First-principles data

silver cluster (n = 3) on a bare RuO2(110) substrate, unreacted with the surface
functional: DFT (PBEsol)
remark: the same calculation in r2SCAN+rVV10 missed its lab check; the slab's magnetism may be an artefact
energy of the heaped or upright form less the flat-lying form: 0.16 eV

Re3 cluster on Cu(100), unreacted with the surface
functional: DFT (PBEsol)
remark: the same calculation in r2SCAN+rVV10 missed its lab check
energy of the heaped or upright form less the flat-lying form: 0.98 eV

Pd_3 cluster on the hydroxylated (-111) surface of monoclinic HfO2 with 2.3 nm⁻² terminal OH and 2.3 nm⁻² bridging OH, unreacted with the surface
functional: r2SCAN+rVV10
remark: this method missed its lab check
energy of the heaped or upright form less the flat-lying form: 0.20 eV

Sn_5 supported on single-layer h-BN, unreacted with the surface
functional: DFT (PBEsol)
remark: the same calculation in r2SCAN+rVV10 missed its lab check
energy of the heaped or upright form less the flat-lying form: -1.06 eV

a 5-atom Co cluster on monolayer MoTe2, unreacted with the surface
functional: rev-vdW-DF2
remark: the same calculation in r2SCAN+rVV10 missed its lab check; an atom lies within the surface; rests on an intact structure that is metastable against reacting with the surface; the flat form isn't level
energy of the heaped or upright form less the flat-lying form: -1.09 eV

a 3-atom Bi cluster on Ru(0001), with a full layer of H in fcc hollows, unreacted with the surface
functional: DFT (PBEsol)
remark: the same calculation in r2SCAN+rVV10 missed its lab check
energy of the heaped or upright form less the flat-lying form: 2.61 eV

manganese cluster (n = 4) on a bare theta-phase TaN(0001) substrate with an tantalum-terminated surface, unreacted with the surface
functional: DFT (PBEsol)
remark: the same calculation in r2SCAN+rVV10 missed its lab check
energy of the heaped or upright form less the flat-lying form: 1.45 eV

4-atom Bi cluster on bare β-Si3N4(0001), unreacted with the surface
functional: HSE06+D3(BJ)//r2SCAN+rVV10
remark: the same calculation in r2SCAN+rVV10 missed its lab check; the surface is metastable, as it has a lower form
energy of the heaped or upright form less the flat-lying form: -0.63 eV

Mg6 cluster on Al(111), unreacted with the surface
functional: RPBE
remark: the same calculation in r2SCAN+rVV10 missed its lab check
energy of the heaped or upright form less the flat-lying form: 0.17 eV

aluminum cluster (n = 6) on a bare TaC(100) substrate, unreacted with the surface
functional: RPBE
remark: the same calculation in r2SCAN+rVV10 missed its lab check
energy of the heaped or upright form less the flat-lying form: -0.05 eV

antimony cluster (n = 5) on a bare TiC(100) substrate, unreacted with the surface
functional: r2SCAN+rVV10
remark: this method missed its lab check
energy of the heaped or upright form less the flat-lying form: 1.21 eV

a 4-atom Au cluster on monolayer 1T-PtSe2, unreacted with the surface
functional: r2SCAN+rVV10
remark: this method missed its lab check
energy of the heaped or upright form less the flat-lying form: -0.43 eV